At the EAM (force field) level, Pb3Ag7 (space group C2/m) (under 5 GPa pressure) shows a volume of 19.7 Å³/atom. According to HSE06, Mo2Ba2PO5 (space group P4/mmm) has a calculated band gap E_g of 0.00 eV.